Task: estimate the r²SCAN result for an O atom (bonded to 3 In; to 4 In without the defect; 2.66 Å from the defect) at an O vacancy holding one H (charge -1; as H on metal; the missing O was bonded to 3 In and 1 Ga; nearest metals In at 1.9 Å, In at 2.0 Å, Ga at 2.1 Å, In at 2.7 Å and Ga at 3.7 Å) in a-In-Ga-O (cation ratio In:Ga = 3:1) (remark: such values missed their lab check; a learned potential made the glass; it may ionize in a larger cell; metals trap two of the electrons, and in HSE06 such forms are almost never as stable as charge +1).
Answer: quadrupole coupling C_Q of ¹⁷O 6.74 MHz and field-gradient asymmetry η 0.30